{"formula": "CrF6Ni", "sg": "R-3, no. 148", "xc": "r2SCAN meta-GGA", "total magnetic moment per atom [μB/atom]": 0.0}
{"formula": "CrMoN2", "sg": "P4/mmm", "case": "at 3 GPa", "xc": "HSE03", "remark": "doubtful: the run may have ended in a false, metastable or unconverged electronic or spin state", "total magnetic moment per atom [μB/atom]": 0.3}
{"formula": "CoTi2Se4", "sg": "C2/m", "xc": "optB88-vdW", "total magnetic moment per atom [μB/atom]": 0.1}
{"formula": "S6Se2Ti3V", "sg": "P3m1, no. 156", "case": "same cell size and shape as W3VS6Se2", "xc": "HSEsol", "total magnetic moment per atom [μB/atom]": 0.1}
{"formula": "Mn3STe2", "sg": "Imm2", "xc": "r2SCAN meta-GGA", "remark": "not the ground state", "total magnetic moment per atom [μB/atom]": 2.5}
{"formula": "BiFeO4", "sg": "I41/a, no. 88", "case": "under an applied pressure of 1.5 GPa", "xc": "r2SCAN meta-GGA", "total magnetic moment per atom [μB/atom]": 0.5}
{"formula": "CoMnNi14", "sg": "Amm2, no. 38", "case": "uniaxial [010] strain of -1.2%", "xc": "r2SCAN meta-GGA", "total magnetic moment per atom [μB/atom]": 1.0}
{"formula": "Au2V", "sg": "Cmcm, no. 63", "case": "uniaxially strained by -4.5% along [100], zero transverse strain", "xc": "HSE06 hybrid DFT", "remark": "doubtful", "total magnetic moment per atom [μB/atom]": 0.0}
{"formula": "CoCrPPt4", "sg": "P4/mmm, no. 123", "xc": "HSE06 hybrid DFT", "total magnetic moment per atom [μB/atom]": 0.8}
{"formula": "Co2FeNi", "sg": "I-4m2, no. 119", "case": "biaxial ε∥ = -0.8%, (001) plane", "xc": "HISS", "remark": "doubtful: the run may have ended in a false, metastable or unconverged electronic or spin state", "total magnetic moment per atom [μB/atom]": 1.8}
{"formula": "UPd2Si2", "sg": "I4/mmm", "xc": "MS1", "total magnetic moment per atom [μB/atom]": 0.0}
{"formula": "MnSn2TiY", "sg": "I-4m2, no. 119", "xc": "PBEsol+SOC", "remark": "doubtful", "total magnetic moment per atom [μB/atom]": 0.3}
{"formula": "MnPt10", "sg": "C2/m, no. 12", "xc": "MS-B86bl", "total magnetic moment per atom [μB/atom]": 0.4}
{"formula": "Co2Fe6NiPt", "sg": "P4mm, no. 99", "xc": "WC", "total magnetic moment per atom [μB/atom]": 2.0}
{"formula": "AsCrOSi", "sg": "Pmmn, no. 59", "case": "↑↓↑↓ spin order", "xc": "DFT-LDA", "total magnetic moment per atom [μB/atom]": 0.0}
{"formula": "CoSi2TaTi", "sg": "I-4m2, no. 119", "xc": "MS0", "total magnetic moment per atom [μB/atom]": 0.4}
{"formula": "AlCoCu10", "sg": "P-62m, no. 189", "xc": "r2SCAN meta-GGA", "total magnetic moment per atom [μB/atom]": 0.2}
{"formula": "MnCu5", "sg": "Cmmm", "xc": "HSE06 hybrid DFT", "total magnetic moment per atom [μB/atom]": 0.8}
{"formula": "CuMn2S4Sn", "sg": "I-42m, no. 121", "case": "same cell size and shape as Mn2AgSnS4", "xc": "DFT (PBEsol)", "total magnetic moment per atom [μB/atom]": 0.0}
{"formula": "Ag2MnO6Te", "sg": "R3, no. 146", "xc": "LAK", "total magnetic moment per atom [μB/atom]": 0.3}
{"formula": "Zn7CuO8", "sg": "P4/mmm", "case": "+1% biaxial strain in the (110) plane", "xc": "DFT (PBEsol)", "total magnetic moment per atom [μB/atom]": 0.0}
{"formula": "Rh2MnIn", "sg": "P4/mmm", "xc": "DFT-LDA", "total magnetic moment per atom [μB/atom]": 1.1}
{"formula": "CoGaO6Sr", "sg": "P312, no. 149", "case": "same cell size and shape as SrIrGaO6", "xc": "OFR2", "total magnetic moment per atom [μB/atom]": 0.4}
{"formula": "Cd2NiO3", "sg": "P-3m1, no. 164", "case": "parallel spins", "xc": "DFT-LDA", "total magnetic moment per atom [μB/atom]": 0.3}
{"formula": "CrO8RbTe2", "sg": "P-3, no. 147", "xc": "r2SCAN meta-GGA", "total magnetic moment per atom [μB/atom]": 0.2}
{"formula": "Al2Bi3O9Ru", "sg": "P-3m1, no. 164", "xc": "HSE06 hybrid DFT", "total magnetic moment per atom [μB/atom]": 0.1}
{"formula": "B4CrMo", "sg": "P6/mmm, no. 191", "xc": "DFT (PBEsol)", "total magnetic moment per atom [μB/atom]": 0.2}
{"formula": "CuMnRbTe2", "sg": "I-4m2, no. 119", "xc": "SCAN+rVV10", "total magnetic moment per atom [μB/atom]": 1.0}
{"formula": "TiTaMoCo", "sg": "Imm2", "xc": "vdW-DF-cx", "total magnetic moment per atom [μB/atom]": 0.2}
{"formula": "Fe2WCSn", "sg": "P4/mmm", "xc": "HSE06 hybrid DFT", "total magnetic moment per atom [μB/atom]": 0.8}
{"formula": "CdLa2MnO6", "sg": "R-3", "case": "on the lattice of MgLa2MnO6", "xc": "DFT (PBEsol)", "total magnetic moment per atom [μB/atom]": 0.3}
{"formula": "Mo3O8Pb", "sg": "Immm, no. 71", "xc": "r2SCAN meta-GGA", "total magnetic moment per atom [μB/atom]": 0.3}